{"formula": "amorphous In-Ga mixed oxide with a molar In-to-Ga ratio of 2:1", "case": "In atom (bonded to 6 O; 3.39 Å from the defect) at an O vacancy (charge +2; the missing O was bonded to 3 In; nearest metals In at 2.2 Å, In at 2.3 Å, In at 2.5 Å, In at 3.4 Å and In at 3.4 Å)", "xc": "r2SCAN meta-GGA", "remark": "not checked against measurements; a learned potential made the glass; without the cell's charged background, about 0.2 eV higher per unit of positive charge; with the core hole its sign may differ", "initial-state In 1s binding-energy shift (relative to its element's mean in the defect-free film) [eV]": 0.05, "initial-state In 1s binding-energy shift (relative to the same atom without the defect) [eV]": 0.08}
{"formula": "amorphous In2O3 (a-In2O3)", "case": "In atom (neighbours O at 2.05, 2.11, 2.16 and 2.19 Å; H at 1.88 Å; nearest metal In at 3.25 Å; 1.88 Å from the defect) at interstitial H (charge -1; as H on metal; nearest metals In at 1.9 Å, In at 2.7 Å, In at 2.9 Å, In at 3.1 Å and In at 3.2 Å)", "xc": "r2SCAN meta-GGA", "remark": "not checked against measurements; a learned potential made the glass; usually not the lowest form at this charge; without the cell's charged background, about 0.2 eV higher per unit of positive charge; with the core hole its sign may differ", "initial-state In 1s binding-energy shift (relative to its element's mean in the defect-free film) [eV]": -0.24, "initial-state In 1s binding-energy shift (relative to the same atom without the defect) [eV]": -0.25}